Calculated properties

InSb (F-43m), fully relaxed (111)[11-2] shear deformation / DFT-r2SCAN / lowest phonon frequency (over a small supercell's wavevectors without the translations, negative if imaginary, at 28% shear strain): 0.91 THz